Simulation summary

## ordered InP0.8As0.2 (R3m)
SevenNet-l3i5 (machine-learned potential) results
elastic stiffness c44: 29.55 GPa

## WMo2Si6 (C222)
PBE results
remark: doubtful: it includes the strain energy of another functional's geometry
formation energy per atom: -0.4 eV/atom

## Co-Pt compound CoPt, (11-20) slab, thickness ≈ 8 Å, indexed as {110} in the underlying cubic cell, Fe substituted for the outermost Co
optB88-vdW results
DOS within ~0.2 eV of E_F: 1.127 states/eV per atom
spin polarization near E_F: -60.38 %
highest spin moment of any atom: 3.188 Bohr magnetons

## molybdenum iron boride (MoFe2B4) (Immm)
r2SCAN results
net magnetization: 0.3 Bohr magnetons per atom

## WSTe (P-3m1), freestanding sheet, 3-layer stack
PET-OMAD-S+D3(BJ) (machine-learned potential) results
energy of cleavage: 1.0 J m-2

## Al2NP (R3m), neutral nitrogen monovacancy (VN), 28-atom simulation cell
r2SCAN results
remark: doubtful: the moment doesn't fit the electron count, so bands are partly filled on this k-mesh
total spin moment m_s of the cell: 1.444 Bohr magnetons
highest spin moment of any atom: 0.068 Bohr magnetons

## W-Mo compound W2Mo, (001) slab, thickness ~14 Å, Nb replacing the outermost W atoms
PBEsol results
DOS within ~0.2 eV of E_F: 0.936 states/eV per atom

## lead germanide (PbGe) (F-43m), phosphorus incorporated on the germanium sublattice (PGe), 1/16 substitution
PBE results
ΔE_sub: 0.1 eV